First-principles data

| Formula | Symmetry | Method | Lattice parameter a [angstrom] | Unit-cell parameter c [angstrom] | Density ρ [g cm⁻³] | Nearest-neighbor distance averaged over all atoms [angstrom] | min. Te–1NN distance [angstrom] | d_max from Te to its first coordination shell [angstrom] | lab value |
|---|---|---|---|---|---|---|---|---|---|
| hexagonal NbTe2 (niobium ditelluride) | P63/mmc, #194 | r2SCAN+D3(BJ) | 3.693 | 26.85 | 7.290 | 2.794 | 2.790 | 2.797 | NbTe2 (hexagonal): density 7.6 g/cm³ (298 K) |